First-principles data

When monoclinic P21/c Hf0.5Zr0.5O2 co-doped with Ga (6.25%) and Ta (6.25%) on the cation sublattice (stress-free, one quasi-random Hf14Zr14Ga2Ta2O64 cell) is calculated with r2SCAN (remark: not checked against measurements), the ⟨ε∞⟩ is 4.73.

We ran PBEsol on a supported W_6 cluster on a single layer of WS2 (lowest form found, unreacted with the surface) (remark: the same calculation in r2SCAN+rVV10 missed its lab check) and found that its binding energy per atom relative to isolated adatoms (positive = bound) is 4.09 eV, its excess energy per atom relative to the bulk metal is 3.18 eV and its average energy per atom needed to remove all atoms of the cluster from the surface to vacuum as free atoms is 5.96 eV.

We ran r2SCAN on P42/nmc-phase HfO2 whose cation sites are 6.25% Y and whose anion sites are 3.12% F (stress-free, one quasi-random Hf30Y2O62F2 cell) (remark: not checked against measurements; the tetragonal cell is distorted, and is tetragonal only on average) and found that its shortest pseudocubic lattice parameter is 5.099 angstrom, its length of the middle pseudocubic axis is 5.099 angstrom and its largest pseudocubic lattice parameter is 5.208 angstrom.

We ran r2SCAN+rVV10 on the band of the rock of SiH2 bonded to two Si (mixed with the wag of H bonded to two Si; motion of the slab's own bonds; the higher in wavenumber of 2 such; one mode per cell) at the reacting site after the step Si2H6(g) → Si2H5* + H* (at the two atoms of one dimer (bare Si and bare Si)) on clean Si0.75Ge0.25(001)-2×1 (2.4 nm² cell) (remark: not checked against measurements; this method's intensities are noisy on Si and Ge, and weak ones by twofold or more; the product may have lower forms) and found that its absolute IR intensity A per cell (E-field perpendicular to the surface) is 1.9 km/mol.

We ran PBEsol on Ti-substituted HfO2 (monoclinic, P21/c) with a Ti cation fraction of 6.25% (clamped to the polar phase's (001) plane at +1% biaxial strain, in its own lowest orientation, one quasi-random Hf30Ti2O64 cell) (remark: not checked against measurements) and found that its shortest pseudocubic lattice parameter is 5.049 angstrom, its length of the middle pseudocubic axis is 5.208 angstrom and its largest pseudocubic lattice parameter is 5.271 angstrom.

We ran LAK ΔSCF on r2SCAN geometries on an In atom (with a share of the trapped electrons; neighbours O at 2.13, 2.20, 2.21 and 2.32 Å; nearest metal Ga at 2.70 Å; 2.87 Å from the defect) at interstitial H (charge -1; as a hydroxyl; nearest metals Zn at 2.5 Å, Ga at 2.6 Å, In at 2.8 Å, In at 2.9 Å and In at 3.0 Å) in amorphous In-Ga-Zn oxide (In:Ga:Zn = 2:3:1) (remark: not checked against measurements; a learned potential made the glass; metals trap two of the electrons, and in HSE06 such forms are almost never as stable as charge +1; includes a lasting rearrangement of the glass; without the cell's charged background, about 0.2 eV higher per unit of positive charge) and found that its In 3d chemical shift in binding energy, referenced to the average of all In sites in the defect-free film is -0.54 eV.

We ran scalar-relativistic MP2 on the isolated neutral He–Sb diatomic system (lowest electronic state found, head-on collision, by centre-of-mass energy) (remark: not checked against measurements) and found that its r_min(E = 1000 eV) is 0.2855 angstrom and its r_min(E = 3000 eV) is 0.1624 angstrom.

When the isolated neutral Li–B diatomic system (lowest electronic state found, head-on collision, by centre-of-mass energy) is calculated with scalar-relativistic CCSD(T) (remark: not checked against measurements), the r_min(E = 1000 eV) is 0.1211 angstrom and the r_min(E = 3000 eV) is 0.0539 angstrom.

We ran CCSD(T)//ωB97X-D3(BJ) on gaseous TiF2(OH) (name: difluoro(hydroxo)titanium) (remark: not checked against measurements; spin-contaminated) and found that its adiabatic electron affinity (AEA) is 0.65 eV and its vertical electron detachment energy of the anion is 1.06 eV.

We ran rev-vdW-DF2//r2SCAN+rVV10 on the reaction Mo(PhEt)2 → Mo(PhEt)* + PhEt* (Mo(PhEt)2 = bis(ethylbenzene)molybdenum) on Pt (111), bare (1.07 nm² cell) (remark: not checked against measurements; a structure isn't fully relaxed; its electronic state is in doubt) and found that its E(adsorbed products) − E(separated reactants) is -3.28 eV.

We ran PBEsol on HSE06 geometries on N on O's site next to a vacancy of In in InGaZnO4 [P2/m] (Ga and Zn ordered in rows, charge 0, spin 1, on the In site with 6 O at a mean 2.19 Å and the O site with 1 Ga and 3 In at a mean 2.15 Å, about C1 symmetry, nucleus: Ga with 5 O at 1.86 to 2.09 Å, 4.49 Å from the atom with the most spin) and found that its ⁶⁹Ga nuclear quadrupole coupling eQV_zz/h is -17.5 MHz and its site spin magnetisation (Voronoi-cell integration) is 0.000 electrons.

We ran RPBE//rev-vdW-DF2 on the dissociation of Mo(NH)Cl4* into MoCl4* and NH* on Mo/N-terminated β-Mo2N(001) and found that its activation energy from the adsorbed reactant is 1.47 eV.

We ran optB88-vdW//rev-vdW-DF2 on the reaction W(Cp)* → W* + (Cp)* on W(110) (remark: this method puts whole depositions too far uphill) and found that its reaction energy relative to isolated adsorbed species, without coadsorbate interactions is 0.12 eV.

We ran ωB97M-V/C-PCM//B3LYP-D4 on the conversion of HCl + Ge(OH)3(OGeF2(OH)) to GeF2Cl(OH) + Ge(OH)4 in water (undissociated molecules at 1 mol/L in pure water, no explicit solvent) (remark: checked against only a few measurements) and found that its G(products) − G(reactants) at 25 °C is -15.7 kJ mol⁻¹.

When adsorbed HCO on Si-terminated NbSi2(10-12) is calculated with rev-vdW-DF2, the adsorbate net charge from Bader charge analysis is -1.81 e, the ΔWF on adsorption, 1.53 nm² per adsorbate is -0.09 eV and the highest harmonic vibrational frequency of the adsorbate is 2999 1/cm.

When 1/3[-12-10](10-10) slip in InP [P63mc, No. 186] (between atomic planes 1.20 Å apart, between its closer planes) is calculated with r2SCAN, the slip vector magnitude is 4.169 angstrom.